Computed values

r²SCAN+SOC predicts that a neutral Ca vacancy (V_Ca) in CaRuIrSi₂ (I4̄m2, no. 119) (25-atom supercell) has an electronic DOS in a window of about ±0.4 eV centered on the Fermi energy of 0.392 states/eV per atom.
r2SCAN meta-GGA gives RaCa₂As₂ (112̄0) (P3̄m1, no. 164) (film thickness 4.9 Å) a VBM depth below vacuum of 3.5 eV.
HSE06 hybrid DFT predicts that a neutral Zn vacancy (V_Zn) (site 3 of 4) in Mg₄Zn₄S₇Se (Pm, no. 6) (32-atom supercell) has a mean outward displacement of first-shell atoms from the defect site of 0.110 Å and a largest host-atom relaxation distance of 0.446 Å.
CAM-B3LYP predicts that neutral interstitial Ge (Geᵢ) in Fr₂GeP₂ (Ibam, no. 72) (30-atom supercell) has a theoretical widest DOS gap near the Fermi level E_F of 3.734 eV and a theoretical highest occupied to lowest unoccupied eigenvalue gap of 3.734 eV.
r²SCAN+SOC predicts that the (110) surface of Ru2GeSi (Fm-3m) (8.4 Å film) has a work function Φ of 4.8 eV.
HSE06 hybrid DFT predicts that a neutral Ta-on-Ga antisite (Ta_Ga) in Ta₄CuGa (I422, no. 97) (vs. pure elements, 24 atoms/cell) (remark: doubtful: it includes the strain energy of another functional's geometry) has a formation energy of 3.3 eV.
DFT (PBEsol) gives a substitutional Pb impurity at the Sn site (Pb_Sn) in SnTi₃O₇ (P2₁/m, no. 11) (on 1 of 4 sublattice sites) a theoretical widest DOS gap near the Fermi level E_F of 1.391 eV and a theoretical highest occupied to lowest unoccupied eigenvalue gap of 1.391 eV.
HISS gives a neutral Al vacancy (site 1 of 3) in Sr2CaAl9 (R-3m) (48-atom cell) an electronic DOS in a window of about ±0.4 eV centered on the Fermi energy of 0.318 states/eV per atom.
PET-OMat-S (machine-learned potential) gives B11 TiAu (P4/nmm) a formation enthalpy of -0.5 eV per atom.
HISS gives the (001) surface of La8Al2Ge (C2/m) (20.1 Å film) a work function Φ of 2.7 eV.
optB88-vdW predicts that WCo₃Al₂ (1 0 1) (P4/mmm, no. 123) (film thickness 5.3 Å) (remark: doubtful: it includes the strain energy of another functional's geometry) has a surface energy σ of 3.0 J/m^2.
r2SCAN meta-GGA predicts that NaLi₂Ca₆N₃Te₃ (C2/m, no. 12) has an effective mass of electrons of 0.35 m_0.
HSEsol predicts that FePt₂ (112̄0) (P6₃/mmc, no. 194) (film thickness 8.6 Å) has a work function Φ of 5.2 eV.
r²SCAN+SOC predicts that a neutral In vacancy (V_In) in AgZn₄In (F4̄3m, no. 216) (vs. pure elements, 24 atoms/cell) (remark: doubtful) has a formation energy of -0.1 eV.
v2-sregTM predicts that Ba₂Au (1 1 0) (Fd3̄m, no. 227) (film thickness 11.6 Å) has a work function Φ of 2.5 eV.
r2SCAN meta-GGA predicts that Ca₃Zn₉In₂Ga (Fmm2, no. 42) has a formation enthalpy of -0.3 eV per atom.
DFT-LDA predicts that a neutral Sb vacancy (V_Sb) (site 3 of 3) in ordered AlP₀.₂₅Sb₀.₇₅ (R3m, no. 160) (vs. pure elements, 32 atoms/cell) (remark: doubtful: it includes the strain energy of another functional's geometry) has a formation energy of 3.6 eV.
r2SCAN meta-GGA gives the (10-10) surface of ZrPtSi (P63mc) (7.3 Å film) a surface energy σ of 2.2 J/m^2.
HISS predicts that In3SeF7 (P3m1) has a theoretical bandgap energy of 4.6 eV.
N12 predicts that MgZn2-type BaMg₂ (101̄0) (film thickness 5.7 Å) has a work function Φ of 2.1 eV.
r²SCAN+SOC gives PdBiSe (0 0 1) (P2₁3, no. 198) (film thickness 6.4 Å) an E_vac − E_CBM of 4.5 eV.
DFT (PBEsol) gives a substitutional Ag impurity at the Au site (Ag_Au) (14-fold site) in Au₈Cu₄Bi (C2/m, no. 12) (on 1 of 16 sublattice sites) a substitution energy of 0.0 eV.
DFT (PBEsol) gives Al3GaN4 (I-42m) a Voigt–Reuss–Hill shear modulus of 115.7 GPa, an aggregate Young's modulus Y (VRH) of 290.5 GPa, an elastic stiffness constant C11 of 283.6 GPa, an elastic stiffness constant C12 of 155.8 GPa, an elastic stiffness constant C13 of 155.5 GPa and an elastic stiffness constant C33 of 283.1 GPa.
r2SCAN meta-GGA gives LaScPd₆ (P4/mmm, no. 123) a lattice parameter a of 4.103 Å and a unit-cell edge length c of 8.128 Å.